DFT results

| Compound | Space group | System | Method | Remark | Result |
|---|---|---|---|---|---|
| Co₃RuNi₄ | P4/mmm, No. 123 | - | MACE-MPA-0 (machine-learned potential) | - | lowest zone-center optical phonon frequency (negative if imaginary) 81.99 cm^-1 |
| gamma-Ba₄Ta₂O₉ | P6₃/m, No. 176 | under uniaxial strain of +2.4% in the [11̄00] direction | PBEsol | - | lowest zone-center optical phonon frequency (negative if imaginary) 36.35 cm^-1; average high-frequency dielectric constant 3.943; zero-frequency electronic refractive index (directional average) 1.986 |
| C₁₀H₁₈Br₂N₄S₂Sn | P1̄, No. 2 | under 1.5 GPa pressure | rVV10 | doubtful: the cells may differ in a second way, such as a distortion that only some of them made, so their differences needn't come from the stated change | lowest zone-center optical phonon frequency (negative if imaginary) -58.28 cm^-1 |
| TaRuFeAl | F4̄3m, No. 216 | - | HISS | - | lowest zone-center optical phonon frequency (negative if imaginary) 213.1 cm^-1 |
| Nb₂FeZn | P4/mmm, No. 123 | - | PBEsol | - | lowest zone-center optical phonon frequency (negative if imaginary) 138.1 cm^-1 |
| ZrCo2 | Fd-3m | - | PBEsol | - | lowest zone-center optical phonon frequency (negative if imaginary) 106.0 cm^-1 |
| CaAu₄In₂Sn | R3̄m, No. 166 | - | PBEsol | - | lowest zone-center optical phonon frequency (negative if imaginary) 22.48 cm^-1 |
| LuSiO | R-3m | - | MACE-MPA-0 (machine-learned potential) | - | lowest zone-center optical phonon frequency (negative if imaginary) 97.28 cm^-1 |